Simulation summary

We ran optB88-vdW on Hf2Nb2CN (space group Cmmm, #65) and found that its calculated band gap E_g is 0.00 eV.
We ran r²SCAN on Cd3Hg2Zn3S8 (space group P3m1, #156) ((0001) in-plane biaxial strain of -3%, no out-of-plane cell relaxation) and found that its calculated direct band gap is 1.001 eV.
When WIrNiSi3 (space group Pmm2, #25) is calculated with HISS, the V/N is 14.9 Å^3/atom.
We ran r²SCAN on BeZnGe2As4 (space group I-42m, #121) and found that its formation enthalpy is -0.23 eV per atom.
When Pb2MnI6 (space group P-31m) is calculated with r2SCAN+rVV10+SOC, the maximum local spin moment is 4.483 Bohr magnetons and the maximum magnitude of the site-projected orbital moment is 0.016 Bohr magnetons.
We ran HSE06 on MoGeSi (space group I4mm, #107) and found that its Debye temperature Θ_D from the average sound velocity is 655.7 K.
We ran PBEsol on Mg2GeSiP4 (space group I-4, #82) and found that its calculated band gap E_g is 1.29 eV.
We ran HSE06+D3(BJ) on Sn2PtS3Se3 (space group P3m1) and found that its formation enthalpy is -0.50 eV per atom.